tungsten Σ5(310) tilt boundary with boron as a segregated impurity
functional: PBE
grain boundary energy: 0.092 J/m^2
weakest-bound solute segregation energy: -4.19 eV
GB expansion δz: 0.409 Å